Calculated properties

BaAg2 (space group Cmmm, no. 65) by hybrid DFT (HSE06) => density of states within about 0.4 eV of the Fermi level 0.387 states/eV per atom, shear modulus (Hill average) 14.20 GPa, Young's modulus (Hill average) 36.88 GPa, highest zone-centre vibration of the computed cell 121.8 cm⁻¹, Poisson's ratio (Hill average) 0.299, longitudinal speed of sound in a polycrystal 2.794 km/s
LiZn2ScO4 (space group I-42m, no. 121) by MACE-MPA-0 (machine-learned potential) => bulk modulus 101 GPa
Hf2TaTe6 (space group C2/m, no. 12) by AM05 (remark: doubtful: it includes the strain energy of another functional's geometry) => formation energy -0.6 eV/atom
α-quartz SiO2 (space group P3221) by hybrid DFT (HSE06) => lattice constant a 4.990 Å, lattice constant c 5.475 Å, density 2.535 g/cm³, mean distance to the nearest neighbour 1.610 Å, shortest distance from O to its first shell of neighbours 1.610 Å, longest distance from O to its first shell of neighbours 1.613 Å [experimental value: a = 4.913 Å (low quartz (α-quartz)), density = 2.65 g/cm³ (β-quartz (low-temperature, trigonal), 298 K)]